Simulation summary

Formula  Space group  Case  Theory  Remark  Result
H-decorated O vacancy near the Al₂O₃ interface on the As-terminated In₀.₅Ga₀.₅As(001) surface  -  located 1.8 Å into the amorphous Al₂O₃ film from interface 1, the upper As-terminated (001) In₀.₅Ga₀.₅As surface  TASK  one site in one model; the same calculation in HSE06 missed its lab check  (+1/-1) charge transition level above the VBM of In₀.₅Ga₀.₅As 0.50 eV
an O vacancy with added 2 H near the interface of Al2O3 on GaN(0001)  -  1.1 Å into the amorphous Al2O3 from interface 1, the Ga face, (0001), of GaN against Al2O3  DFT-r2SCAN  one site in one model; the same calculation in HSE06 missed its lab check  (+2/0) charge transition level above the VBM of GaN 1.72 eV
α-cristobalite SiO2(101) with 4.9 single silanols per nm²  -  Si atom (in C6H18ClGaSbSi2; bonded to 3 C and Sb; one of 2 alike) of the adsorbed product of the step O-GaCl2* + Sb(SiMe3)3 → O-GaCl(Sb(SiMe3)2)* + SiMe3Cl (earlier: GaCl3 monomer binds at O-H and loses Cl as HCl), coverage 0.61 per nm²  r²SCAN on r²SCAN+rVV10 geometries  the product may have lower forms  Bader charge on Si in the ground state 2.30 e
SiH₃CH₃ surface species on the silicon termination of C54-TiSi₂(111) with CH₃CH(CH₃)O preadsorbed at an areal density of 4.4 nm⁻²  -  in-plane cell area 1.36 nm²  optB88-vdW//rev-vdW-DF2  the same calculation in rev-vdW-DF2 missed its lab check on clean surfaces; the surface itself rearranges; the layer rearranges into a lower form than its reference; an adsorbed state may be short-lived; the search may have missed a lower arrangement of the layer  adsorption energy E_ads (negative = bound) -0.29 eV
pyridine adsorbed on GaAs(110), with one OH on each top Ga and one H on each top As  -  molecularly adsorbed at 0.74 per nm²  ωB97M-V//r²SCAN+rVV10  not checked against measurements; the surface is metastable, as it has a lower form  adsorption energy (negative if bound) -0.75 eV
amorphous indium gallium zinc oxide with an atomic ratio of In:Ga:Zn = 5:1:6  -  O atom (bonded to 1 In and 3 Zn; 3.81 Å from the defect) at an O vacancy (charge +2; the missing O was bonded to 1 In, 1 Ga and 2 Zn; nearest metals Zn at 1.9 Å, Zn at 2.2 Å, Ga at 2.4 Å, In at 2.6 Å and Zn at 3.1 Å)  LAK on r²SCAN geometries  such values missed their lab check; a learned potential made the glass  ¹⁷O quadrupole coupling constant (C_Q) 1.54 MHz
H-terminated 4H-SiC(0001̄) (one H per top C) with 6.1 H per nm² replaced by Br  -  reaction H(surface) + HBr(g) → Br(surface) + H2(g), surface area of 0.98 nm² per cell  r²SCAN+rVV10  this method missed its lab check on metals; on the hexagonally stacked one of this polytype's two terraces  avg. reaction energy, zero to current coverage 0.81 eV; mean ΔE_rxn from 3.1 nm⁻² up to this coverage 1.11 eV
silicon-rich a-SiN:H ([H] = 13 at.%, cell composition Si₅₂N₅₆H₁₆)  -  one HF molecule, guest in the most stable position of one cell, its centre 1.1 Å from the nearest atom of the empty glass, nearest guest–host pair H–N at 1.57 Å  r²SCAN+rVV10  not checked against measurements; the glass is a bond-switching model; for the intact gas, which may also react with the glass  energy of solution from the gas phase (negative if energetically favourable) -0.67 eV; zero-point vibrational energy (ZPVE) correction to the solution energy 0.06 eV
Sn(NMe2)4 adsorbed on bare Cu(100)  -  coverage 0.99 per nm², reacted: split into SnC6H18N3 (on Cu) and C2H6N (on Cu), 1 Sn-N bond opened  vdW-DF2  the same calculation in r2SCAN+rVV10 missed its lab check; other products may be lower  adsorption energy of the reacted state relative to the gas-phase molecule (negative if exothermic) -2.25 eV
amorphous InGaZnO4 with 6.9 OH per nm²  -  band of the antisymmetric W-F stretch of F bonded to W (mixed with the W-O stretch of OH bonded to Ga and W; the lower in wavenumber of 2 such; one mode per cell) at the reacting site after the step O-WF5* + H2O → O-WF4(OH)* + HF (earlier: WF6 binds at O-H and loses F as HF), 1.2 nm² cell  rev-vdW-DF2  not checked against measurements; one small patch, and a learned potential made the glass; the product may have lower forms  integrated IR absorption intensity per cell, polarised along the surface normal 0.1 km/mol
indium zinc oxide (amorphous, 1 In per 2 Zn)  -  O atom (bonded to 1 In and 3 Zn at 1.99 to 2.24 Å), pristine structure from quench run 6  r²SCAN with semicore states  such values missed their lab check; a learned potential made the glass  ¹⁷O quadrupole coupling constant (C_Q) 2.26 MHz
monoclinic BiSbTe₃  P2/m  point defect Ag_Bi, ordered alloy, at the chemical-potential limit that minimizes the defect formation energy, μ_Ag = -0.12 eV and μ_Bi = -0.67 eV referenced to the elements  r²SCAN+rVV10 with HSE06 band edges + a hydrogenic model with r²SCAN's band mass  an unsure finite-size correction; not checked against measurements  formation energy at the VBM for charge state 0 0.61 eV; formation energy at the VBM for charge state -1 0.61 eV